Calculated properties

PBEsol gives a (100)-oriented film of YRh2Ga2 (thickness t ≈ 8 Å (ordered-cell indices), Al substitution at the outermost Ga sites) a mean distance to the nearest neighbour of 2.537 Å, a height between the outermost atoms of 7.205 Å and a distance from a replaced site to the nearest atom of the rest of the film of 2.402 Å. PBEsol gives a (110)-oriented film of AgIn5 (thickness ~9 Å, Cd replacing the outermost In atoms) a mean distance to the nearest neighbour of 2.994 Å, a height between the outermost atoms of 6.682 Å and a distance from a replaced site to the nearest atom of the rest of the film of 2.919 Å. HSE06 gives the (100) surface of Ba5Se4Te (Immm) (9.4 Å film) a mean distance to the nearest neighbour of 3.167 Å, a distance between the film's outermost nuclei of 7.424 Å and a shortest distance between two atoms of 3.133 Å. HSE06 predicts that Cu2CdSiSSe3(010) surface (Cm) (8.0-Å-thick slab) has a mean distance to the nearest neighbour of 2.286 Å, a distance between the film's outermost nuclei of 8.173 Å and a shortest distance between two atoms of 2.166 Å.